Computed values

compound & symmetry & functional & remark & net magnetic moment [μB/atom] \\
\hline
tetragonal Cs$_{4}$TeO$_{5}$ & No. 79 & DFT (r2SCAN) & - & 0.0 \\
monoclinic Bi$_{2}$CuHf$_{4}$S$_{11}$Cl & No. 11 & r2SCAN+rVV10 & - & 0.0 \\
Th2Te3F2 & R3m & DFT (r2SCAN) & - & 0.0 \\
tetragonal RbAg$_{2}$TaTe$_{4}$ (rubidium silver tantalum telluride) & No. 121 & r2SCAN+rVV10 & - & 0.0 \\
rhombohedral intermetallic NaSr$_{2}$Zr$_{5}$Zn$_{14}$ & No. 160 & r2SCAN+rVV10 & - & 0.0 \\
Ti12In5C8 & P-6m2 & DFT (r2SCAN) & - & 0.0 \\
cubic intermetallic PdBi$_{3}$ & No. 204 & DFT (r2SCAN) & - & 0.0 \\
tetragonal PrRuSi (praseodymium ruthenium silicide) & No. 129 & DFT (PBEsol) & 4f moments left out & 0.0 \\
WAl & P4/nmm & DFT (r2SCAN) & - & 0.0 \\
hexagonal W$_{4}$B$_{7}$N$_{7}$S$_{8}$ & No. 174 & DFT (r2SCAN) & - & 0.0 \\
Rb2HgSe & Fm-3m & r2SCAN+rVV10 & - & 0.0 \\
orthorhombic silver(I) tungstate & No. 58 & DFT (r2SCAN) & - & 0.0 \\
monoclinic Cs$_{2}$GaAlSe$_{4}$ (cesium gallium aluminum selenide) & No. 15 & DFT (r2SCAN) & - & 0.0 \\
RbFeO3 & Pnma & DFT (r2SCAN) & - & 0.0 \\
PbSnI6 & P-3m1 & r2SCAN+rVV10 & - & 0.0 \\
orthorhombic CsYCdS$_{3}$ (cesium yttrium cadmium sulfide) & No. 63 & r2SCAN+rVV10 & - & 0.0 \\
GdIn17SiSe8S9 & R3m & r2SCAN+rVV10 & the magnetic order is undecided & 0.2 \\
monoclinic Rb$_{2}$Zn$_{2}$O$_{3}$ (rubidium zinc oxide) & No. 14 & hybrid DFT (HSE06) & - & 0.0 \\
orthorhombic ScNiB$_{2}$ (scandium nickel boride) & No. 63 & DFT (r2SCAN) & - & 0.0 \\
fluorite-type PtIn$_{2}$ & - & DFT (r2SCAN) & - & 0.0 \\
Sr8ZrTi6TeO24 & P1 & r2SCANh & - & 0.0 \\
rhombohedral Ni$_{6}$V$_{2}$Mo$_{2}$O$_{17}$ (nickel vanadium molybdenum oxide) & No. 155 & r2SCAN+U+rVV10 & - & 0.0 \\
tetragonal LiZn$_{2}$AlSe$_{4}$ (lithium zinc aluminum selenide) & No. 121 & DFT (r2SCAN) & - & 0.0 \\
monoclinic SmTiO$_{2}$N & No. 4 & DFT (r2SCAN) & 4f moments left out & 0.0 \\